CSi7 [Amm2] by PBEsol → longest distance from C to its first shell of neighbours 2.114 Å
ZrTaSiGe [Pmn21] by PBE → volume 17.6 Å³/atom